DFT results

Q: What does PBE+D3(BJ) give for neutral antisite selenium on the sulfur sublattice in Mo2SSe2Te (P3m1, No. 156) (supercell of 24 atoms)?
A: The average nearest-neighbor outward relaxation at the defect site is 0.028 Å and the greatest distance moved by any host atom is 0.028 Å.

Q: What does PBE give for the neutral sulfur vacancy (next to 1 Fe, 2 Ni and 1 Sb) in FeNiSb2S2 (Pm, No. 6) (supercell of 24 atoms) (remark: doubtful)?
A: The average nearest-neighbor outward relaxation at the defect site is 0.011 Å and the greatest distance moved by any host atom is 0.410 Å.

Q: What does PBEsol give for the neutral tungsten vacancy in HfW2NbO8 (P2/m, No. 10) (supercell of 24 atoms)?
A: The average nearest-neighbor outward relaxation at the defect site is 0.121 Å and the greatest distance moved by any host atom is 0.300 Å.

Task: estimate the PBEsol result for neutral antisite carbon on the silicon sublattice (site 2 of 3) in 6H-SiC (supercell of 48 atoms).
Answer: average nearest-neighbor outward relaxation at the defect site -0.194 Å and greatest distance moved by any host atom 0.220 Å

Q: What does PBE give for a neutral In vacancy in InGaY2N4 (P-42m) (32-atom cell)?
A: The average nearest-neighbor outward relaxation at the defect site is 0.318 Å and the greatest distance moved by any host atom is 0.349 Å.

Q: What does PBE give for the neutral zinc vacancy in chalcopyrite ZnSiP2 (I-42d, No. 122) (supercell of 32 atoms)?
A: The average nearest-neighbor outward relaxation at the defect site is -0.087 Å and the greatest distance moved by any host atom is 0.101 Å.

Task: estimate the PBEsol result for the neutral scandium vacancy (site 3 of 3) in Y2Sc5N7 (R-3m, No. 166) (supercell of 42 atoms).
Answer: average nearest-neighbor outward relaxation at the defect site 0.167 Å and greatest distance moved by any host atom 0.169 Å

Task: estimate the PBE result for the neutral tantalum vacancy (site 1 of 3) in Ta3Al5 (P4/mmm, No. 123) (supercell of 32 atoms).
Answer: average nearest-neighbor outward relaxation at the defect site -0.021 Å and greatest distance moved by any host atom 0.075 Å

Q: What does PBEsol give for the neutral boron vacancy (3-fold site) in B2NP (P3m1, No. 156) (supercell of 36 atoms)?
A: The average nearest-neighbor outward relaxation at the defect site is 0.366 Å and the greatest distance moved by any host atom is 0.369 Å.

Task: estimate the PBEsol result for neutral antisite lanthanum on the niobium sublattice (site 1 of 2) in LaYNb2O8 (C2, No. 5) (supercell of 24 atoms).
Answer: average nearest-neighbor outward relaxation at the defect site 0.389 Å and greatest distance moved by any host atom 0.566 Å

Task: estimate the PBEsol result for the neutral oxygen vacancy (next to 3 Mg and 1 Zn) in MgZnO2 (Pmn21, No. 31) (+2% biaxial strain in the (001) plane (hexagonal {0001}), 32-atom supercell).
Answer: average nearest-neighbor outward relaxation at the defect site -0.034 Å and greatest distance moved by any host atom 0.278 Å

Q: What does PBEsol give for neutral antisite tin on the germanium sublattice in GeSiCSn (P3m1, No. 156) (supercell of 36 atoms)?
A: The average nearest-neighbor outward relaxation at the defect site is 0.109 Å and the greatest distance moved by any host atom is 0.147 Å.